DFT results

Cu2Te in P2_1/c; r2SCAN+rVV10; magnetic moment per atom: 0.00 μB per atom
Ge3MoO8 in C2/m; r2SCAN meta-GGA; largest atomic magnetic moment: 1.04 μB; saturation magnetization: 0.00 T; ferromagnetic stabilization energy relative to the lowest competing magnetic order: -18 meV per magnetic atom